Within r2SCAN+rVV10, a C atom (in C2H5; bonded to 2 H and C, and to 3 W of the surface; one of 2 alike) of reacted AlEt3 (split into C2H5Al (on W) and 2 × C2H5 (on W)) on adsorbate-free W(110) (adsorbed at a surface density of 0.88 × 10¹⁴ per cm²) (remark: other products may be lower) is found to have a smallest bond length d(C–H) of 1.13 Å, a maximum C–H bond length of 1.14 Å, a length of the C–C bond of 1.52 Å, a shortest C–W_surf bond distance of 2.30 Å, a C-W bond length to surface (max) of 2.41 Å and a vertical distance above the highest heavy atom of the adsorbate-free surface of 1.7 Å.

Within r2SCAN+rVV10, a C atom (bonded to 3 H and Si; one of 3 alike) of intact adsorbed SiMe3Cl on bare Ru(0001) (coverage 0.99 per nm²) (remark: at best metastable, as a reacted form is lower) is found to have a smallest bond length d(C–H) of 1.09 Å, a maximum C–H bond length of 1.10 Å, a bond length d(C-Si) of 1.85 Å and a vertical distance above the highest heavy atom of the adsorbate-free surface of 3.5 Å.

Within r2SCAN+rVV10, a C atom (bonded to 3 H and In; one of 3 alike) of intact adsorbed InMe3 on bare TiN(100) (coverage 0.86 per nm²) is found to have a smallest bond length d(C–H) of 1.09 Å, a maximum C–H bond length of 1.10 Å, a bond length d(C-In) of 2.19 Å and a vertical distance above the highest heavy atom of the adsorbate-free surface of 2.9 Å.

Within r2SCAN+rVV10, a C atom (in C12H33N4Zr; bonded to 2 H, N and C; C-N 1.45 Å, C-C 1.53 Å; one of 3 alike) of reacted Zr(NEtMe)4 (turned into C12H33N4Zr (with H from the slab, on O)) on hydroxylated α-quartz SiO2(0001) (9.7 geminal OH/nm²) (adsorbed at a surface density of 0.70 × 10¹⁴ per cm²) (remark: other products may be lower) is found to have a smallest bond length d(C–H) of 1.09 Å, a maximum C–H bond length of 1.10 Å and a vertical distance above the highest heavy atom of the adsorbate-free surface of 5.5 Å.

A C atom (bonded to 3 H and N; the lower in binding energy of 2 such; one of 2 alike) of gaseous bis(1-dimethylamino-2-methyl-2-propoxo)germanium (Ge(dmamp)2) (isolated molecule) was studied in r2SCAN+rVV10, where its smallest bond length d(C–H) equals 1.09 Å, its maximum C–H bond length equals 1.10 Å and its bond length d(C-N) equals 1.46 Å.

A C atom (bonded to 3 H and C; C-C 1.49 Å; the lower in binding energy of 2 such; one of 2 alike) of gaseous pentamethylcyclopentadiene (C5Me5H) (single molecule in vacuum) was studied in r2SCAN+rVV10, where its smallest bond length d(C–H) equals 1.09 Å and its maximum C–H bond length equals 1.10 Å.

Within r2SCAN+rVV10, a C atom (in C2H6Al; bonded to 3 H and Al; one of 2 alike) of reacted AlMe3 (split into C2H6Al (on Ge) and CH3 (on Ge)) on unpassivated germanium (100) in the p(2×2) tilted-dimer structure (adsorbed at a surface density of 0.78 × 10¹⁴ per cm²) (remark: other products may be lower) is found to have a smallest bond length d(C–H) of 1.09 Å, a maximum C–H bond length of 1.10 Å, a bond length d(C-Al) of 1.95 Å and a vertical distance above the highest heavy atom of the adsorbate-free surface of 2.4 Å.

Within r2SCAN+rVV10, a C atom (bonded to 3 H and N; one of 8 alike) of intact adsorbed Hf(NMe2)4 on Mo(110), with half a layer of O in threefold hollows (2×1) (coverage 0.89 per nm²) (remark: partly dissociated, with a bond stretched by over 18%; at best metastable, as a reacted form is lower) is found to have a smallest bond length d(C–H) of 1.09 Å, a maximum C–H bond length of 1.10 Å, a bond length d(C-N) of 1.45 Å and a vertical distance above the highest heavy atom of the adsorbate-free surface of 4.6 Å.

Within r2SCAN+rVV10, a C atom (bonded to 3 H and N; C-N 1.50 Å; one of 4 alike) of intact adsorbed SiH(NMe2)3 on pristine AlN(10-10) (adsorbed at a surface density of 1.08 × 10¹⁴ per cm²) (remark: at best metastable, as a reacted form is lower) is found to have a smallest bond length d(C–H) of 1.09 Å, a maximum C–H bond length of 1.10 Å and a vertical distance above the highest heavy atom of the adsorbate-free surface of 2.4 Å.

A C atom (bonded to 3 H and N; one of 8 alike) of intact adsorbed Sn(NMe2)4 on adsorbate-free Rh(111) (adsorbed at a surface density of 1.01 × 10¹⁴ per cm²) was studied in r2SCAN+rVV10 (remark: partly dissociated, with a bond stretched by over 18%; at best metastable, as a reacted form is lower), where its smallest bond length d(C–H) equals 1.09 Å, its maximum C–H bond length equals 1.10 Å, its bond length d(C-N) equals 1.45 Å and its vertical distance above the highest heavy atom of the adsorbate-free surface equals 5.0 Å.

A C atom (in C2H5S; bonded to 3 H and C) of the adsorbed product of the step OH* + EtSH → SEt* + H2O on hydroxylated α-Al2O3 (0001) facet with bridge-bonded OH at a surface concentration of 15.3/nm² (adsorbed at a surface density of 0.73 × 10¹⁴ per cm²) was studied in r2SCAN+rVV10 (remark: the product may have lower forms), where its smallest bond length d(C–H) equals 1.09 Å, its maximum C–H bond length equals 1.10 Å, its length of the C–C bond equals 1.52 Å and its vertical distance above the highest heavy atom of the adsorbate-free surface equals 3.2 Å.

A C atom (bonded to 3 H and Al) of intact adsorbed AlMe3 on pristine RuAl(110) (adsorbed at a surface density of 1.00 × 10¹⁴ per cm²) was studied in r2SCAN+rVV10, where its smallest bond length d(C–H) equals 1.09 Å, its maximum C–H bond length equals 1.10 Å, its bond length d(C-Al) equals 1.96 Å and its vertical distance above the highest heavy atom of the adsorbate-free surface equals 3.4 Å.

Within r2SCAN+rVV10, a C atom (bonded to 3 H and Al; one of 2 alike) of intact adsorbed AlMe2(OiPr) on non-crystalline InGaZnO4 carrying 6.9 OH per nm² of surface (adsorbed at a surface density of 0.86 × 10¹⁴ per cm²) (remark: one small patch, and a learned potential made the glass; the surface is metastable, as it has a lower form; a bond of the surface opens) is found to have a smallest bond length d(C–H) of 1.09 Å, a maximum C–H bond length of 1.10 Å, a bond length d(C-Al) of 1.97 Å and a vertical distance above the highest heavy atom of the adsorbate-free surface of 2.3 Å.

Within r2SCAN+rVV10, a C atom (in C3H12HfN3; bonded to 3 H and N) of the adsorbed product of the step N-Hf(NH2)(NEtMe)2* + NH3 → N-Hf(NH2)2(NEtMe)* + HNEtMe (earlier: Hf(NEtMe)4 binds at N-H and loses NEtMe as HNEtMe, then NH3 replaces the grafted group's NEtMe with NH2, releasing HNEtMe) on β-Si3N4(0001) slab terminated by 6.0 NH2 and 6.0 NH per square nanometer of surface (adsorbed at a surface density of 0.67 × 10¹⁴ per cm²) (remark: the product may have lower forms) is found to have a smallest bond length d(C–H) of 1.09 Å, a maximum C–H bond length of 1.10 Å, a bond length d(C-N) of 1.45 Å and a vertical distance above the highest heavy atom of the adsorbate-free surface of 2.9 Å.

A C atom (in C8H10O2Ru; bonded to 3 H and C; one of 2 alike) of the adsorbed product of the step Ru(dmbd)(CO)3 → Ru(dmbd)(CO)2* + CO* (dmbd = 2,3-dimethylbutadiene) on adsorbate-free Co(0001) (adsorbed at a surface density of 1.19 × 10¹⁴ per cm²) was studied in r2SCAN+rVV10 (remark: the product may have lower forms), where its smallest bond length d(C–H) equals 1.09 Å, its maximum C–H bond length equals 1.10 Å, its length of the C–C bond equals 1.50 Å and its vertical distance above the highest heavy atom of the adsorbate-free surface equals 3.6 Å.

A C atom (bonded to 3 H and O) of intact adsorbed SiMe3(OMe) on hydroxylated monoclinic HfO2(-111) surface (2.3 terminal OH/nm², 2.3 bridging OH/nm²) (adsorbed at a surface density of 0.76 × 10¹⁴ per cm²) was studied in r2SCAN+rVV10 (remark: at best metastable, as a reacted form is lower), where its smallest bond length d(C–H) equals 1.08 Å, its maximum C–H bond length equals 1.09 Å, its bond length d(C-O) equals 1.45 Å and its vertical distance above the highest heavy atom of the adsorbate-free surface equals 1.4 Å.